First-principles data

When interstitial Ne in TaW (Cmmm) is calculated with r2SCAN meta-GGA, the binding energy (BE) of one additional Ne atom is -9.21 eV, the change in cell volume induced by one extra neon atom is 17.7 Å^3 and the change in the cell's net magnetic moment due to a single neon interstitial is 0.00 μB. We ran DFT (PBEsol) on Ba2Pb(AsO4)2 (#166) and found that its V/N is 15.1 Å^3/atom. We ran r2SCAN meta-GGA on calcium nickel fluoride (CaNi2F6) (#162) and found that its formation enthalpy is -2.90 eV per atom. When Nb2O2F3 (#15) is calculated with r2SCAN meta-GGA (remark: the magnetic order is undecided), the total magnetic moment per atom is 0.00 Bohr magnetons per atom. When Ti3MnCo4 (R-3m) is calculated with r2SCAN meta-GGA, the formation enthalpy is -0.41 eV per atom. We ran r2SCAN, against HSE06's band edges on a Se_i center in Cd2GeSiP4 (#82) and found that its donor depth below E_c is 1.49 eV, its acceptor charge transition level referenced to the VBM is 1.92 eV and its depth of the defect's deepest level from the nearer band edge is 0.59 eV. When the (10-12) surface of W2GaC (P63/mmc) is calculated with r2SCAN meta-GGA, the surface energy γ is 1.89 J/m2. We ran r2SCAN+D4 on a neutral Se vacancy in BiGaSe3 (Ama2) and found that its vacancy-induced change in total magnetic moment is 0.00 μB.